{"formula": "tetragonal Al3AgAs2Te2", "sg": "P-4m2, No. 115", "case": "holes", "xc": "r2SCAN + SOC", "remark": "The undoped crystal's own electrons and holes change the coefficient by 10 μV/K or more up to 10¹⁸ per cm³ at 900 K, and the second set's often at heavier doping and lower temperature too. Those values hang on the gap, and on giving electrons and holes the same relaxation time. r2SCAN usually makes a gap too narrow. HSE06 gives these bands a gap of 1.46 eV", "(S²σ/τ)_max at T = 300 K [×10¹⁰ W/(m K² s)]": 34, "(S²σ/τ)_max at T = 600 K [×10¹⁰ W/(m K² s)]": 54, "(S²σ/τ)_max at T = 900 K [×10¹⁰ W/(m K² s)]": 64}
{"formula": "SiP", "sg": "R-3m", "case": "electrons", "xc": "HSE06 + SOC", "(PF/τ)_max (300 K, abs(S) ≥ 100 μV/K) [×10¹⁰ W/(m K² s)]": 28}
{"formula": "Mg3Hf2TiN6", "sg": "C2/m", "case": "holes", "xc": "HSE06 + SOC", "(PF/τ)_max (300 K, abs(S) ≥ 100 μV/K) [×10¹⁰ W/(m K² s)]": 12}
{"formula": "Cs2Pb(NO3)2Cl2", "sg": "I41/amd", "case": "holes", "xc": "r2SCAN + SOC", "(S²σ/τ)_max at T = 300 K [×10¹⁰ W/(m K² s)]": 6.9, "(S²σ/τ)_max at T = 600 K [×10¹⁰ W/(m K² s)]": 13, "(S²σ/τ)_max at T = 900 K [×10¹⁰ W/(m K² s)]": 18}